Simulation summary

At the LDA level, Fe replacing Sn (FeSn) in Au-Sn compound Au5Sn in R32 (sublattice concentration 1/4) shows a spin polarization near EF of -25.80 % and a maximum site-projected spin moment of 3.218 μB.
According to GGA-PBEsol, the strontium iron nickel oxide Sr2FeNiO6 in Fm-3m (remark: doubtful) has a spin polarization near EF of -22.80 %.
At the r2SCAN+rVV10 level, the tantalum molybdenum vanadium selenide Ta3MoVSe10 in R3m (remark: doubtful) shows a spin polarization near EF of -10.63 %.
At the HSE level, Lu replacing vanadium (Lu(V)) in CsCl-type RuV (dopant: Lu, 25%) (remark: doubtful) shows a spin polarization near EF of 65.09 %, a total magnetic moment per cell of 2.615 μB and a maximum site-projected spin moment of 1.617 μB.
According to r²SCAN, O replacing N (ON) in WCrCN in P3m1 (sublattice concentration 1/9) (remark: doubtful) has a spin polarization near EF of 4.26 % and a maximum site-projected spin moment of 2.162 μB.
At the GGA-PBEsol level, a (100) slab of neptunium osmium silicide NpOs2Si2 in I4/mmm (4.1 Å thin film) shows a spin polarization near EF of 66.92 %.
According to LDA, a (001)-oriented film of Ir2O2F3 (ca. 11 Å thick, in the ordered crystal's own setting, outermost F sites occupied by Cl) has a spin polarization near EF of 8.33 % and a maximum site-projected spin moment of 0.567 μB.
According to HSEsol, Ir replacing Co (IrCo) (site 2 of 3) in Co-Cu-Al compound Co5Cu2Al7 in P4/mmm (dopant: Ir, 20%) has a spin polarization near EF of 4.00 %, a total magnetic moment per cell of 2.812 μB and a maximum site-projected spin moment of 1.045 μB.
According to r²SCAN, a (001) slab of Mn-Co-Ni compound Mn6Co5Ni in Immm (6.0 Å thin film) (remark: doubtful) has a spin polarization near EF of -21.40 %.
At the r²SCAN level, Ti replacing Sr (TiSr) in strontium copper oxide SrCu2O3 in Cmmm (sublattice concentration 1/6) shows a spin polarization near EF of -37.69 % and a maximum site-projected spin moment of 0.576 μB.
At the GGA-PBEsol level, FeCo4Ga3 in P4/mmm (remark: doubtful) shows a spin polarization near EF of -10.56 %.
According to r²SCAN, neutral antisite Co on the Sc sublattice (CoSc) in Sc-Co-Al compound Sc2CoAl3 in P6_3/mmc (supercell of 36 atoms) has a spin polarization near EF of -9.95 % and a maximum site-projected spin moment of 1.819 μB.
At the r²SCAN level, neutral antisite Rh on the As sublattice (RhAs) in barium iron rhodium arsenide BaFeRhAs2 in I-4m2 (supercell of 25 atoms) shows a spin polarization near EF of -4.79 % and a maximum site-projected spin moment of 3.081 μB.
At the r²SCAN level, neutral antisite In on the Pd sublattice (InPd) in Heusler InPd2Er (supercell of 32 atoms) shows a spin polarization near EF of -64.57 % and a maximum site-projected spin moment of 2.867 μB.
According to vdW-DF, Li2IrCl6 in R-3 (remark: doubtful: the smearing may have much effect on the result) has a spin polarization near EF of -21.60 % and a maximum site-projected spin moment of 0.255 μB.
According to r²SCAN, the Co-Pt-Ni compound Co3Pt4Ni2 in C2/m has a spin polarization near EF of -64.81 % and a maximum site-projected spin moment of 2.155 μB.
At the HISS level, the (110) surface of MnNi2Zn in Fm-3m (6.0 Å film) (remark: doubtful) shows a spin polarization near EF of 10.35 %.
At the HSEsol level, a (110) slab of Cr-Ni-Zn compound CrNi5Zn4 in P4/mmm (5.5 Å thin film) shows a spin polarization near EF of 8.29 % and a maximum site-projected spin moment of 3.776 μB.
At the LDA level, a (100) slab of iron palladium phosphide FePdP in P4/nmm (7.2 Å thin film) (remark: doubtful) shows a spin polarization near EF of -38.64 %.
At the GGA-PBEsol level, Zn substituting for Cu in ErAuCu4 in F-43m (25% Zn) shows a spin polarization near EF of -62.54 %, a total magnetic moment per cell of 2.647 μB and a maximum site-projected spin moment of 2.614 μB.
At the LDA+U level, the scandium vanadium fluoride ScVF6 in Fm-3m shows a spin polarization near EF of 100 %.
At the r2SCAN+rVV10 level, the (010) surface of Rh4NiZn in C2/m (3.9 Å film) shows a spin polarization near EF of -38.60 % and a maximum site-projected spin moment of 1.103 μB.
At the r²SCAN level, neutral antisite Ni on the Pt sublattice (NiPt) (site 2 of 2) in Mn-Fe-Pt-Ni compound MnFePt2Ni12 in P4/mmm (supercell of 32 atoms) (remark: doubtful: the average over energy may be far from the value at the Fermi level itself, and can even change the other way) shows a spin polarization near EF of -65.59 %.
According to r²SCAN, Cr substituting for Mg in spinel MgV2O4 in Fd-3m (1 in 4) (remark: not the ground state) has a spin polarization near EF of 99.32 %, a total magnetic moment per cell of 20 μB and a maximum site-projected spin moment of 3.067 μB.